According to r²SCAN+U, KBaFeWO$_{5}$F (space group Imm2) has a crystallographic density D$_{x}$ of 6.33 g/cm3 and a decomposition energy ΔE$_{d}$ (compound minus competing phases) of 29 meV atom⁻¹.
According to r²SCAN+rVV10, Ca8YBiS4F14 (space group P4mm) has a crystallographic density D$_{x}$ of 3.78 g/cm3, a decomposition energy ΔE$_{d}$ (compound minus competing phases) of 30 meV atom⁻¹ and an energy of cohesion of 5.38 eV per atom.
According to r²SCAN+rVV10, GeSe (space group C2/m) has a crystallographic density D$_{x}$ of 4.57 g/cm3, a decomposition energy ΔE$_{d}$ (compound minus competing phases) of 80 meV atom⁻¹, an energy of cohesion of 3.54 eV per atom and an electronic density of states at the Fermi level N(E$_{F}$) of 0.05 per eV per atom. In experiments on GeSe (Pnma), the cohesive energy is 642 kJ/mol (heats of formation). In experiments on GeSe (orthorhombic, Pnma), the density is 5.52 g/cm³.
According to DFT-r2SCAN, Lu$_{3}$ScO$_{6}$ (space group Ia-3) has a crystallographic density D$_{x}$ of 8.27 g/cm3, a decomposition energy ΔE$_{d}$ (compound minus competing phases) of 10 meV atom⁻¹ and an energy of cohesion of 7.26 eV per atom.
According to r²SCAN+rVV10, CaCN$_{2}$ (space group R-3m) has a crystallographic density D$_{x}$ of 2.33 g/cm3, a decomposition energy ΔE$_{d}$ (compound minus competing phases) of -451 meV atom⁻¹ and an energy of cohesion of 5.94 eV per atom. Experiment gives it a density of 2.29 g/cm³ (hexagonal, 298 K).
At the DFT-r2SCAN level, Cu$_{2}$CdO$_{4}$ (space group I4$_{1}$/a) shows a crystallographic density D$_{x}$ of 6.75 g/cm3, a decomposition energy ΔE$_{d}$ (compound minus competing phases) of -65 meV atom⁻¹ and an energy of cohesion of 3.76 eV per atom.
At the DFT-r2SCAN level, PbC$_{2}$NH$_{8}$I$_{2}$Br (space group P1) shows a crystallographic density D$_{x}$ of 3.64 g/cm3, a decomposition energy ΔE$_{d}$ (compound minus competing phases) of 50 meV atom⁻¹ and an energy of cohesion of 3.44 eV per atom.
At the r²SCAN+U level, CuO (space group P6$_{2}$22) shows a crystallographic density D$_{x}$ of 6.73 g/cm3 and a decomposition energy ΔE$_{d}$ (compound minus competing phases) of 80 meV atom⁻¹. As measured, CuO (monoclinic, C2/c) has a density of 6.4 g/cm³ (298 K).
According to r²SCAN+rVV10, SrHfAs$_{2}$ (space group R-3m) has a crystallographic density D$_{x}$ of 7.11 g/cm3, a decomposition energy ΔE$_{d}$ (compound minus competing phases) of -100 meV atom⁻¹, an energy of cohesion of 5.04 eV per atom and an electronic density of states at the Fermi level N(E$_{F}$) of 0.11 per eV per atom.
At the DFT-r2SCAN level, YNiBe2 (space group R-3m) shows a crystallographic density D$_{x}$ of 5.06 g/cm3, a decomposition energy ΔE$_{d}$ (compound minus competing phases) of 90 meV atom⁻¹, an energy of cohesion of 4.30 eV per atom and an electronic density of states at the Fermi level N(E$_{F}$) of 0.49 per eV per atom.
At the DFT-r2SCAN level, orthorhombic CoTe$_{2}$ shows a crystallographic density D$_{x}$ of 7.77 g/cm3, a decomposition energy ΔE$_{d}$ (compound minus competing phases) of -34 meV atom⁻¹, an energy of cohesion of 3.26 eV per atom and an electronic density of states at the Fermi level N(E$_{F}$) of 0.25 per eV per atom. In the lab, CoTe2 (Pnnm) shows a density of 8 g/cm³ (marcasite, from X-ray cell) and a cohesive energy of 3.1 eV per atom (marcasite, atomization enthalpy at 298 K, emf cell).
At the r²SCAN+U level, Ca$_{2}$FeOsO$_{6}$ (space group R32) shows a crystallographic density D$_{x}$ of 6.09 g/cm3 and a decomposition energy ΔE$_{d}$ (compound minus competing phases) of 36 meV atom⁻¹.
According to DFT-r2SCAN, Co$_{4}$Ni$_{4}$Pt (space group I4/mmm) has a crystallographic density D$_{x}$ of 10.97 g/cm3, a decomposition energy ΔE$_{d}$ (compound minus competing phases) of 19 meV atom⁻¹, an energy of cohesion of 4.84 eV per atom and an electronic density of states at the Fermi level N(E$_{F}$) of 0.79 per eV per atom.
At the r²SCAN+rVV10 level, Sb$_{5}$Se$_{8}$ (space group F-43m) shows a crystallographic density D$_{x}$ of 5.10 g/cm3, a decomposition energy ΔE$_{d}$ (compound minus competing phases) of 93 meV atom⁻¹, an energy of cohesion of 2.92 eV per atom and an electronic density of states at the Fermi level N(E$_{F}$) of 0.43 per eV per atom.
According to DFT-r2SCAN, MnP-type NiSi (space group Pnma) has a crystallographic density D$_{x}$ of 6.06 g/cm3, a decomposition energy ΔE$_{d}$ (compound minus competing phases) of -29 meV atom⁻¹, an energy of cohesion of 5.12 eV per atom and an electronic density of states at the Fermi level N(E$_{F}$) of 0.25 per eV per atom. Experimentally, it has a density of 5.86 g/cm³ (B31 (MnP type)).
According to r²SCAN+rVV10, CoNiBe2 (space group Fm-3m) has a crystallographic density D$_{x}$ of 6.64 g/cm3, a decomposition energy ΔE$_{d}$ (compound minus competing phases) of -2 meV atom⁻¹, an energy of cohesion of 4.77 eV per atom and an electronic density of states at the Fermi level N(E$_{F}$) of 0.33 per eV per atom.
At the r²SCAN+U level, LuCuO3 (space group Pnma) shows a crystallographic density D$_{x}$ of 9.09 g/cm3 and a decomposition energy ΔE$_{d}$ (compound minus competing phases) of 67 meV atom⁻¹.
According to r²SCAN+U, Hf$_{2}$Zr$_{5}$Ti$_{2}$O$_{9}$ (space group P31m) has a crystallographic density D$_{x}$ of 7.92 g/cm3 and an electronic density of states at the Fermi level N(E$_{F}$) of 0.008 per eV per atom.
According to DFT-r2SCAN, Zr$_{2}$Nb$_{2}$MoN$_{6}$ (space group Cmcm) has a crystallographic density D$_{x}$ of 7.18 g/cm3, a decomposition energy ΔE$_{d}$ (compound minus competing phases) of -90 meV atom⁻¹ and an energy of cohesion of 6.79 eV per atom.
At the optB86b-vdW level, Ti2CH2 (space group P-3m1) shows a crystallographic density D$_{x}$ of 4.41 g/cm3, a decomposition energy ΔE$_{d}$ (compound minus competing phases) of 46 meV atom⁻¹ and an electronic density of states at the Fermi level N(E$_{F}$) of 0.22 per eV per atom.
At the DFT-r2SCAN level, Na$_{6}$BaSn$_{2}$O$_{6}$ (space group R-3) shows a crystallographic density D$_{x}$ of 4.13 g/cm3, a decomposition energy ΔE$_{d}$ (compound minus competing phases) of 149 meV atom⁻¹ and an energy of cohesion of 3.71 eV per atom.
According to DFT-r2SCAN, La$_{4}$InO$_{3}$ (space group P6$_{3}$/mmc) has a crystallographic density D$_{x}$ of 7.08 g/cm3, a decomposition energy ΔE$_{d}$ (compound minus competing phases) of 154 meV atom⁻¹, an energy of cohesion of 5.69 eV per atom and an electronic density of states at the Fermi level N(E$_{F}$) of 0.42 per eV per atom.
According to r²SCAN+U, Cu$_{2}$O (space group C2/m) has a crystallographic density D$_{x}$ of 6.26 g/cm3 and a decomposition energy ΔE$_{d}$ (compound minus competing phases) of 49 meV atom⁻¹. As measured, Cu2O (cuprite, Pn-3m) has a density of 6.1047 g/cm³ (299 K, X-ray density).
According to r²SCAN+rVV10, LaSb$_{9}$As (space group P4/nmm) has a crystallographic density D$_{x}$ of 6.92 g/cm3, a decomposition energy ΔE$_{d}$ (compound minus competing phases) of 78 meV atom⁻¹, an energy of cohesion of 3.20 eV per atom and an electronic density of states at the Fermi level N(E$_{F}$) of 0.46 per eV per atom.